Calculated properties

- TiRu2RhAl2 (Cmmm, #65): HSE density of states within about 0.2 eV of the Fermi energy 0.240 states/eV per atom
- Zr2S2SeTe (P3m1): DFT-LDA density of states within about 0.2 eV of the Fermi energy 0.279 states/eV per atom
- B19 VPt: GGA-PBEsol density of states within about 0.2 eV of the Fermi energy 0.950 states/eV per atom, Fermi velocity averaged over the Fermi surface 3.303 10⁵ m/s, polarization-averaged intraband plasma energy 5.140 eV, ρ × λ (directional average) 7.824 10⁻¹⁶ Ω m²
- ZnSbP (P3m1, #156), fixed HgSbP cell: rVV10 density of states within about 0.2 eV of the Fermi energy 0.220 states/eV per atom, Fermi velocity averaged over the Fermi surface 4.864 10⁵ m/s
- Pd8TeS (P-4), -1.6% biaxial strain in the (001) plane: r²SCAN+SOC density of states within about 0.2 eV of the Fermi energy 0.454 states/eV per atom, total energy per atom referenced to zero strain 3.143 meV per atom, mean in-plane stress (negative in compression) -1.891 GPa
- Ca2ZnNi2 (Immm): GGA-PBEsol density of states within about 0.2 eV of the Fermi energy 0.515 states/eV per atom
- Pb2Hg2SeTe3 (R-3m, #166), fixed Pb2Sn2SeTe3 cell: DFT-LDA (remark: doubtful) density of states within about 0.2 eV of the Fermi energy 0.283 states/eV per atom
- Sc2TaNbGe2 (P-4m2): MS1 density of states within about 0.2 eV of the Fermi energy 0.927 states/eV per atom
- L21 TaCo2Ga, (001)-plane biaxial strain: -1.2%: HSE density of states within about 0.2 eV of the Fermi energy 0.178 states/eV per atom, degree of spin polarisation around E_F 43.73 %, largest single-site spin moment (m_max) 1.340 μ_B, total energy per atom referenced to zero strain 3.337 meV per atom, mean in-plane stress (negative in compression) -3.502 GPa
- ordered ScP0.25As0.75 (Cmmm, #65), [010] axis strained uniaxially by +1.5%: optB88-vdW density of states within about 0.2 eV of the Fermi energy 0.128 states/eV per atom
- Nb2TaC3 (Immm, #71): r²SCAN density of states within about 0.2 eV of the Fermi energy 0.321 states/eV per atom, polarization-averaged intraband plasma energy 7.296 eV, ρ × λ (directional average) 7.950 10⁻¹⁶ Ω m²
- WFe3 (Pm-3m, #221): rev-vdW-DF2 density of states within about 0.2 eV of the Fermi energy 1.094 states/eV per atom, Fermi velocity averaged over the Fermi surface 3.038 10⁵ m/s, degree of spin polarisation around E_F -44.92 %, largest single-site spin moment (m_max) 0.657 μ_B
- BaAlZn2Ga2 (P-3m1, #164), fixed BaMgZn2Ga2 cell: optB88-vdW density of states within about 0.2 eV of the Fermi energy 0.476 states/eV per atom
- Zr2TiAg (P4/mmm, #123): r²SCAN density of states within about 0.2 eV of the Fermi energy 0.805 states/eV per atom, Fermi velocity averaged over the Fermi surface 2.459 10⁵ m/s, shear modulus (VRH average) 44.76 GPa, Hill-averaged Young's modulus 117.8 GPa, elastic stiffness constant C11 167.3 GPa, elastic stiffness constant C12 52.39 GPa
- MoRu2Ag (P4/mmm): GGA-PBEsol density of states within about 0.2 eV of the Fermi energy 1.265 states/eV per atom, Fermi velocity averaged over the Fermi surface 3.798 10⁵ m/s, shear modulus (VRH average) 83.10 GPa, Hill-averaged Young's modulus 221.9 GPa, elastic stiffness constant C11 357.2 GPa, elastic stiffness constant C12 158.6 GPa
- TiPtGa (P6_3/mmc, #194): GGA-PBEsol density of states within about 0.2 eV of the Fermi energy 0.592 states/eV per atom